Relaxed structures from a DFT study of interstitial Ge at the Frank partial of interstitial type in Si (Fd-3m)

They can include metastable forms and reference structures, such as a clean host or a free molecule. Learned potentials proposed many of the starting structures, and made any amorphous part.

The defect in the dipole's cell (GeSi624), relaxed in r2SCAN:
625
Lattice="20.0514 -20.3168 -0.0005 20.2121 20.3168 -0.0013 0 0 15.3992" pbc="T T T"
Si 25.353 -12.398 0.02
Si 18.646 -9.758 0.021
Si 14.116 -9.159 0.008
Si 20.895 -9.01 0.038
Si 14.134 -6.768 0.043
Si 23.326 5.921 0.045
Si 25.557 6.806 0.013
Si 18.798 9.019 0.031
Si 21.044 9.774 0.009
Si 14.337 12.39 0.019
Si 25.367 -10.057 0.054
Si 27.653 -9.533 0.098
Si 27.647 -7.154 0.108
Si 20.924 -6.656 0.074
Si 29.911 -6.571 0.119
Si 23.204 -5.969 0.091
Si 16.369 -5.897 0.065
Si 29.927 -4.173 0.15
Si 23.257 -3.586 0.127
Si 16.384 -3.517 0.112
Si 25.553 -2.88 0.145
Si 11.799 -2.81 0.119
Si 18.663 -2.738 0.117
Si 21.035 2.752 0.104
Si 23.31 3.54 0.084
Si 16.45 3.601 0.127
Si 16.494 5.976 0.09
Si 9.776 6.558 0.127
Si 18.772 6.669 0.065
Si 12.041 7.136 0.112
Si 12.038 9.516 0.095
Si 14.322 10.048 0.054
Si 18.714 -0.366 0.175
Si 25.505 -0.438 0.199
Si 20.991 0.38 0.163
Si 14.164 2.891 0.159
Si 9.756 4.163 0.173
Si 14.175 0.471 0.272
Si 11.915 -0.295 0.424
Ge 29.583 0.393 1.069
Si 8.301 -1.335 1.476
Si 6.014 -1.133 1.603
Si 33.662 -1.124 1.643
Si 33.57 1.134 1.62
Si 35.793 -1.933 1.739
Si 5.951 1.127 1.66
Si 3.841 1.957 1.747
Si 22.088 18.353 1.74
Si 19.733 -19.146 1.764
Si 6.385 -4.761 1.843
Si 8.503 -3.63 1.842
Si 37.794 1.976 1.755
Si 22.128 16.012 1.837
Si 19.942 19.161 1.762
Si 24.114 -16.061 1.875
Si 17.553 -15.998 1.852
Si 19.748 -15.204 1.865
Si 26.439 -13.255 1.944
Si 13.09 -13.155 1.885
Si 19.749 -12.873 1.904
Si 15.273 -12.206 1.901
Si 21.985 -12.145 1.922
Si 15.278 -9.855 1.932
Si 10.808 -9.568 1.896
Si 17.505 -9.008 1.95
Si 10.855 -7.19 1.89
Si 33.33 -4.758 1.916
Si 35.617 -4.241 1.873
Si 6.359 4.738 1.9
Si 33.33 4.851 1.872
Si 26.721 6.054 1.938
Si 28.841 7.22 1.896
Si 22.193 9.036 1.935
Si 28.886 9.599 1.892
Si 24.419 9.899 1.914
Si 17.705 12.152 1.917
Si 24.428 12.255 1.883
Si 19.937 12.886 1.895
Si 13.254 13.237 1.95
Si 26.612 13.231 1.866
Si 19.934 15.218 1.856
Si 28.738 -10.449 2.026
Si 22.009 -9.809 1.96
Si 24.286 -9.183 1.981
Si 31.002 -7.511 2.032
Si 24.314 -6.818 2.013
Si 17.522 -6.649 1.987
Si 26.597 -6.202 2.037
Si 12.977 -6.028 1.972
Si 19.785 -5.877 2.002
Si 12.967 -3.592 2.033
Si 19.819 -3.514 2.038
Si 15.229 -2.736 2.044
Si 24.471 2.759 2.012
Si 19.883 3.53 2.028
Si 26.73 3.611 1.965
Si 31.187 3.83 1.963
Si 19.915 5.894 1.991
Si 13.107 6.202 2.039
Si 22.177 6.674 1.969
Si 15.387 6.821 2.012
Si 8.692 7.49 2.038
Si 15.41 9.183 1.979
Si 17.684 9.817 1.953
Si 10.954 10.43 2.023
Si 26.644 -3.789 2.077
Si 22.108 -2.784 2.051
Si 22.145 -0.407 2.091
Si 17.574 0.421 2.108
Si 24.418 0.363 2.132
Si 31.362 1.558 2.082
Si 17.596 2.797 2.053
Si 10.79 3.155 2.132
Si 13.069 3.796 2.075
Si 28.962 -3.294 2.203
Si 15.307 -0.341 2.168
Si 10.875 0.719 2.423
Si 29.208 -1.006 2.877
Si 8.825 -0.065 3.338
Si 5.035 -1.923 3.549
Si 7.149 1.597 3.58
Si 34.62 1.923 3.555
Si 20.752 -18.342 3.69
Si 32.711 -1.634 3.685
Si 2.881 -1.155 3.654
Si 36.818 -1.146 3.671
Si 2.839 1.157 3.67
Si 36.784 1.17 3.67
Si 18.911 18.358 3.68
Si 20.827 -16 3.784
Si 23.043 -15.263 3.802
Si 16.463 -15.231 3.785
Si 16.428 -12.907 3.821
Si 23.075 -12.95 3.843
Si 18.641 -12.099 3.833
Si 11.952 -10.216 3.829
Si 9.706 -6.535 3.804
Si 5.18 -4.211 3.758
Si 9.726 -4.146 3.789
Si 31.092 0.012 3.809
Si 7.442 3.881 3.821
Si 34.508 4.22 3.777
Si 32.119 7.741 3.817
Si 25.579 9.187 3.838
Si 27.738 10.259 3.817
Si 21.049 12.115 3.822
Si 27.782 12.622 3.795
Si 23.26 12.927 3.803
Si 16.614 12.957 3.838
Si 23.223 15.248 3.766
Si 16.643 15.272 3.798
Si 18.857 16.015 3.777
Si 25.355 -12.395 3.869
Si 25.372 -10.052 3.904
Si 18.649 -9.757 3.87
Si 27.657 -9.526 3.947
Si 14.116 -9.155 3.861
Si 20.898 -9.008 3.888
Si 14.134 -6.765 3.895
Si 20.926 -6.657 3.922
Si 23.207 -5.969 3.939
Si 16.37 -5.895 3.915
Si 32.272 -3.899 3.856
Si 27.914 2.832 3.907
Si 23.317 3.535 3.936
Si 29.928 4.253 3.868
Si 23.329 5.916 3.895
Si 16.494 5.977 3.938
Si 29.961 6.621 3.851
Si 18.772 6.669 3.913
Si 25.562 6.793 3.864
Si 18.797 9.02 3.88
Si 12.039 9.514 3.946
Si 21.044 9.774 3.857
Si 14.323 10.044 3.905
Si 14.34 12.384 3.874
Si 27.664 -7.144 3.962
Si 29.946 -6.624 4.005
Si 23.254 -3.592 3.972
Si 16.384 -3.516 3.961
Si 25.543 -2.883 4
Si 11.798 -2.81 3.968
Si 18.663 -2.737 3.966
Si 18.719 -0.366 4.022
Si 20.998 0.379 4.009
Si 21.039 2.752 3.953
Si 14.164 2.891 4.008
Si 16.45 3.601 3.975
Si 9.755 4.161 4.023
Si 9.775 6.556 3.977
Si 12.04 7.134 3.961
Si 29.972 -4.255 4.082
Si 25.567 -0.461 4.07
Si 14.173 0.471 4.119
Si 11.912 -0.295 4.272
Si 27.844 0.298 4.257
Si 8.3 -1.335 5.325
Si 6.013 -1.133 5.45
Si 5.947 1.127 5.509
Si 33.778 1.145 5.537
Si 19.739 -19.146 5.611
Si 33.853 -1.119 5.607
Si 31.51 1.373 5.626
Si 3.836 1.957 5.597
Si 37.804 1.98 5.603
Si 22.079 18.356 5.583
Si 19.929 19.16 5.605
Si 24.114 -16.061 5.724
Si 17.56 -15.994 5.703
Si 19.754 -15.203 5.715
Si 13.085 -13.199 5.732
Si 15.266 -12.226 5.75
Si 10.854 -7.183 5.742
Si 6.384 -4.761 5.691
Si 35.644 -4.259 5.736
Si 8.503 -3.63 5.691
Si 35.935 -1.966 5.651
Si 31.193 3.679 5.732
Si 6.358 4.738 5.749
Si 33.315 4.791 5.713
Si 24.429 12.254 5.729
Si 19.937 12.887 5.742
Si 26.612 13.231 5.716
Si 19.934 15.218 5.705
Si 22.126 16.016 5.684
Si 26.439 -13.254 5.793
Si 19.753 -12.871 5.754
Si 21.988 -12.144 5.771
Si 15.274 -9.869 5.781
Si 22.011 -9.808 5.809
Si 10.805 -9.558 5.752
Si 24.287 -9.182 5.83
Si 17.502 -9.015 5.798
Si 17.52 -6.654 5.835
Si 12.976 -6.025 5.822
Si 19.783 -5.88 5.85
Si 33.352 -4.756 5.77
Si 26.733 3.611 5.829
Si 19.914 5.894 5.839
Si 26.715 6.057 5.795
Si 22.176 6.673 5.816
Si 28.817 7.26 5.771
Si 22.193 9.035 5.783
Si 15.41 9.182 5.831
Si 28.875 9.628 5.756
Si 17.683 9.818 5.802
Si 24.42 9.897 5.759
Si 17.704 12.154 5.766
Si 13.266 13.237 5.806
Si 28.741 -10.447 5.875
Si 31.02 -7.537 5.909
Si 24.313 -6.818 5.861
Si 26.595 -6.201 5.886
Si 26.634 -3.791 5.92
Si 12.966 -3.59 5.883
Si 19.817 -3.516 5.885
Si 22.106 -2.786 5.897
Si 15.227 -2.735 5.892
Si 22.143 -0.409 5.937
Si 17.595 2.796 5.9
Si 24.473 2.753 5.866
Si 19.882 3.53 5.874
Si 13.068 3.795 5.923
Si 13.107 6.2 5.889
Si 15.387 6.82 5.861
Si 8.691 7.491 5.887
Si 10.963 10.413 5.886
Si 28.914 -3.152 5.986
Si 15.304 -0.341 6.014
Si 17.57 0.421 5.952
Si 24.418 0.354 5.971
Si 10.789 3.154 5.981
Si 28.839 -0.691 6.27
Si 10.874 0.718 6.273
Si 8.823 -0.064 7.188
Si 5.033 -1.921 7.396
Si 30.856 0.043 7.354
Si 7.146 1.597 7.43
Si 20.748 -18.342 7.545
Si 32.559 -1.599 7.465
Si 2.878 -1.156 7.5
Si 2.836 1.157 7.522
Si 36.859 1.169 7.55
Si 34.721 1.952 7.47
Si 20.829 -16 7.635
Si 16.472 -15.221 7.635
Si 5.18 -4.209 7.607
Si 9.725 -4.142 7.64
Si 36.898 -1.144 7.57
Si 34.519 4.239 7.63
Si 23.257 12.934 7.646
Si 23.223 15.253 7.612
Si 18.868 16.009 7.635
Si 18.972 18.35 7.562
Si 23.045 -15.263 7.653
Si 23.076 -12.95 7.694
Si 16.434 -12.9 7.67
Si 25.355 -12.395 7.718
Si 18.646 -12.095 7.683
Si 11.954 -10.226 7.673
Si 18.649 -9.756 7.72
Si 14.115 -9.161 7.708
Si 20.898 -9.009 7.737
Si 14.133 -6.769 7.743
Si 9.705 -6.531 7.657
Si 32.261 -3.885 7.682
Si 7.441 3.88 7.671
Si 29.963 4.187 7.665
Si 23.323 5.917 7.745
Si 29.981 6.576 7.667
Si 25.554 6.8 7.713
Si 32.121 7.727 7.657
Si 18.796 9.02 7.728
Si 25.573 9.194 7.688
Si 21.042 9.776 7.704
Si 27.729 10.274 7.678
Si 21.049 12.116 7.669
Si 14.346 12.385 7.729
Si 27.778 12.633 7.652
Si 16.622 12.95 7.697
Si 16.653 15.263 7.663
Si 25.372 -10.052 7.753
Si 27.657 -9.526 7.795
Si 27.657 -7.144 7.808
Si 20.923 -6.658 7.771
Si 29.924 -6.572 7.825
Si 23.202 -5.97 7.788
Si 16.367 -5.898 7.763
Si 23.244 -3.594 7.821
Si 16.381 -3.519 7.809
Si 25.529 -2.882 7.845
Si 11.799 -2.809 7.818
Si 18.658 -2.739 7.812
Si 20.981 0.378 7.848
Si 21.032 2.751 7.801
Si 27.893 2.841 7.776
Si 23.31 3.535 7.783
Si 16.448 3.599 7.823
Si 16.493 5.974 7.787
Si 9.775 6.555 7.827
Si 18.769 6.669 7.76
Si 12.042 7.127 7.816
Si 12.043 9.503 7.804
Si 14.325 10.043 7.758
Si 29.946 -4.174 7.868
Si 25.519 -0.457 7.938
Si 18.707 -0.367 7.865
Si 14.162 2.89 7.857
Si 9.754 4.16 7.873
Si 14.173 0.471 7.968
Si 11.912 -0.295 8.121
Si 27.779 0.318 8.073
Si 8.296 -1.332 9.175
Si 6.008 -1.133 9.301
Si 33.685 1.146 9.336
Si 31.397 1.353 9.262
Si 33.744 -1.118 9.393
Si 5.945 1.128 9.361
Si 3.834 1.956 9.45
Si 22.112 18.351 9.448
Si 19.761 -19.146 9.483
Si 6.382 -4.754 9.544
Si 8.502 -3.626 9.541
Si 35.854 -1.952 9.468
Si 37.831 1.984 9.487
Si 22.135 16.01 9.539
Si 19.973 19.161 9.477
Si 24.113 -16.062 9.575
Si 17.564 -15.992 9.556
Si 19.757 -15.201 9.566
Si 26.439 -13.255 9.642
Si 13.08 -13.204 9.578
Si 19.753 -12.871 9.605
Si 15.262 -12.229 9.597
Si 21.987 -12.145 9.622
Si 15.271 -9.872 9.63
Si 10.807 -9.567 9.596
Si 17.499 -9.019 9.647
Si 10.855 -7.189 9.589
Si 33.329 -4.742 9.613
Si 35.626 -4.252 9.58
Si 31.187 3.657 9.563
Si 6.358 4.737 9.599
Si 33.307 4.786 9.559
Si 26.707 6.069 9.641
Si 28.835 7.224 9.598
Si 22.187 9.041 9.631
Si 28.884 9.604 9.594
Si 24.407 9.919 9.598
Si 17.712 12.147 9.621
Si 24.422 12.27 9.573
Si 19.943 12.882 9.596
Si 13.253 13.248 9.648
Si 26.607 13.24 9.568
Si 19.943 15.213 9.561
Si 28.739 -10.449 9.723
Si 22.008 -9.81 9.659
Si 24.283 -9.186 9.679
Si 31.002 -7.51 9.734
Si 24.305 -6.823 9.71
Si 17.515 -6.657 9.684
Si 26.586 -6.208 9.732
Si 12.977 -6.029 9.671
Si 19.776 -5.885 9.698
Si 12.967 -3.593 9.733
Si 19.805 -3.521 9.734
Si 22.089 -2.791 9.744
Si 15.228 -2.737 9.743
Si 17.59 2.796 9.749
Si 24.456 2.754 9.715
Si 19.874 3.532 9.72
Si 26.714 3.63 9.68
Si 19.908 5.896 9.687
Si 13.108 6.197 9.742
Si 22.166 6.678 9.662
Si 15.388 6.816 9.711
Si 8.692 7.49 9.736
Si 15.414 9.177 9.679
Si 17.686 9.813 9.655
Si 10.955 10.43 9.725
Si 26.62 -3.8 9.757
Si 28.899 -3.157 9.805
Si 22.098 -0.413 9.782
Si 17.567 0.42 9.802
Si 24.35 0.353 9.814
Si 10.789 3.154 9.832
Si 13.069 3.793 9.775
Si 15.303 -0.342 9.864
Si 28.838 -0.706 10.005
Si 10.876 0.718 10.123
Si 8.825 -0.065 11.038
Si 30.84 0.08 11.087
Si 5.043 -1.92 11.256
Si 32.525 -1.59 11.299
Si 7.149 1.597 11.279
Si 34.628 1.93 11.297
Si 20.76 -18.341 11.412
Si 2.892 -1.154 11.365
Si 36.86 -1.145 11.382
Si 2.845 1.157 11.383
Si 36.79 1.168 11.384
Si 18.943 18.352 11.392
Si 20.827 -16 11.489
Si 23.044 -15.264 11.504
Si 16.462 -15.23 11.483
Si 23.073 -12.952 11.544
Si 16.425 -12.908 11.519
Si 18.638 -12.102 11.532
Si 11.954 -10.227 11.521
Si 9.706 -6.531 11.503
Si 5.181 -4.209 11.462
Si 9.727 -4.143 11.488
Si 32.234 -3.879 11.53
Si 7.442 3.881 11.521
Si 29.963 4.165 11.509
Si 34.508 4.225 11.474
Si 29.99 6.561 11.511
Si 25.53 6.853 11.532
Si 32.121 7.726 11.503
Si 25.562 9.228 11.52
Si 27.737 10.265 11.515
Si 21.051 12.114 11.525
Si 27.782 12.627 11.495
Si 23.261 12.927 11.505
Si 16.617 12.952 11.541
Si 23.226 15.247 11.47
Si 16.648 15.266 11.503
Si 18.862 16.01 11.479
Si 25.353 -12.398 11.568
Si 25.366 -10.057 11.603
Si 18.643 -9.762 11.569
Si 27.652 -9.532 11.643
Si 14.115 -9.162 11.557
Si 20.891 -9.016 11.586
Si 14.133 -6.77 11.593
Si 20.913 -6.666 11.62
Si 23.19 -5.983 11.636
Si 16.368 -5.899 11.614
Si 21.021 2.755 11.647
Si 27.872 2.847 11.605
Si 23.291 3.546 11.624
Si 23.315 5.929 11.588
Si 16.494 5.975 11.64
Si 18.771 6.668 11.615
Si 18.798 9.018 11.582
Si 12.038 9.515 11.646
Si 21.044 9.774 11.558
Si 14.324 10.04 11.6
Si 14.342 12.379 11.564
Si 27.645 -7.154 11.655
Si 29.912 -6.579 11.666
Si 29.918 -4.186 11.699
Si 23.226 -3.607 11.665
Si 16.382 -3.519 11.662
Si 25.506 -2.908 11.685
Si 11.8 -2.809 11.668
Si 18.66 -2.739 11.666
Si 25.461 -0.48 11.747
Si 18.7 -0.367 11.72
Si 27.696 0.287 11.746
Si 20.968 0.381 11.704
Si 14.164 2.89 11.709
Si 16.45 3.6 11.676
Si 9.755 4.161 11.723
Si 9.775 6.556 11.676
Si 12.04 7.135 11.662
Si 14.176 0.47 11.82
Si 11.915 -0.295 11.972
Si 8.307 -1.334 13.027
Si 31.319 1.318 13.091
Si 6.02 -1.132 13.157
Si 33.757 -1.13 13.21
Si 5.956 1.128 13.214
Si 33.619 1.132 13.191
Si 19.726 -19.146 13.325
Si 35.865 -1.953 13.301
Si 3.847 1.957 13.304
Si 37.784 1.976 13.324
Si 22.087 18.353 13.293
Si 19.939 19.16 13.317
Si 24.115 -16.06 13.426
Si 17.549 -15.998 13.406
Si 19.745 -15.208 13.417
Si 13.074 -13.209 13.426
Si 15.258 -12.232 13.446
Si 10.809 -9.561 13.442
Si 10.855 -7.185 13.438
Si 6.387 -4.761 13.394
Si 33.336 -4.768 13.434
Si 35.625 -4.253 13.422
Si 8.505 -3.63 13.392
Si 31.184 3.631 13.421
Si 26.656 3.758 13.435
Si 6.36 4.739 13.45
Si 33.299 4.778 13.402
Si 26.686 6.149 13.443
Si 28.845 7.232 13.438
Si 28.889 9.607 13.44
Si 24.429 12.257 13.433
Si 19.938 12.885 13.446
Si 26.613 13.231 13.417
Si 19.935 15.217 13.409
Si 22.128 16.012 13.388
Si 26.439 -13.253 13.493
Si 19.743 -12.879 13.455
Si 21.977 -12.156 13.472
Si 15.27 -9.873 13.48
Si 21.994 -9.825 13.509
Si 24.266 -9.208 13.53
Si 17.499 -9.018 13.498
Si 17.518 -6.656 13.536
Si 12.977 -6.027 13.52
Si 24.446 2.774 13.547
Si 19.913 5.894 13.542
Si 22.173 6.676 13.518
Si 22.192 9.038 13.485
Si 15.41 9.183 13.53
Si 17.684 9.817 13.504
Si 24.418 9.902 13.462
Si 17.705 12.152 13.469
Si 13.255 13.23 13.483
Si 28.737 -10.447 13.573
Si 30.999 -7.505 13.581
Si 24.277 -6.853 13.56
Si 26.548 -6.258 13.584
Si 19.781 -5.882 13.551
Si 26.552 -3.872 13.605
Si 12.967 -3.591 13.583
Si 19.816 -3.518 13.588
Si 28.796 -3.243 13.629
Si 22.105 -2.786 13.6
Si 15.228 -2.736 13.594
Si 28.627 -0.828 13.606
Si 22.108 -0.406 13.63
Si 17.593 2.796 13.603
Si 19.879 3.531 13.577
Si 13.07 3.796 13.624
Si 13.107 6.202 13.589
Si 15.387 6.821 13.562
Si 8.692 7.492 13.586
Si 10.953 10.434 13.573
Si 15.305 -0.342 13.718
Si 17.57 0.421 13.659
Si 24.365 0.365 13.656
Si 10.79 3.155 13.682
Si 10.879 0.719 13.973
Si 30.688 -0.349 14.56
Si 8.831 -0.065 14.89
Si 5.037 -1.923 15.1
Si 32.535 -1.691 15.079
Si 7.157 1.598 15.132
Si 34.585 1.937 15.135
Si 20.751 -18.343 15.245
Si 2.882 -1.156 15.206
Si 36.837 -1.143 15.234
Si 27.597 0.602 15.229
Si 2.839 1.156 15.223
Si 36.755 1.17 15.234
Si 18.925 18.358 15.246
Si 20.826 -16.002 15.336
Si 16.451 -15.231 15.335
Si 5.181 -4.211 15.308
Si 9.727 -4.146 15.339
Si 27.794 3.011 15.317
Si 34.488 4.233 15.328
Si 27.784 12.621 15.346
Si 23.224 15.248 15.317
Si 18.855 16.014 15.329
Si 23.043 -15.265 15.353
Si 23.072 -12.952 15.394
Si 16.422 -12.906 15.37
Si 18.637 -12.1 15.383
Si 11.953 -10.222 15.369
Si 9.707 -6.535 15.354
Si 32.255 -3.958 15.361
Si 7.443 3.883 15.371
Si 29.981 4.166 15.367
Si 29.993 6.561 15.361
Si 32.122 7.732 15.353
Si 25.576 9.195 15.391
Si 27.739 10.258 15.366
Si 21.05 12.115 15.373
Si 23.26 12.927 15.354
Si 16.614 12.957 15.391
Si 16.64 15.272 15.354
